First-principles data

compound & space group & system & theory & bandwidth W of the frontier d manifold [eV] & largest hopping integral in the frontier d bands [eV] & number of dimensions spanned by the strong hopping paths & spread in frontier d-orbital energies ε$_d$ [eV] \\
\hline
trigonal ErRu3O9 & P-3m1, No. 164 & bands: r2scan & r2SCAN meta-GGA & 2.35 & 0.486 & 2 & 0.32 \\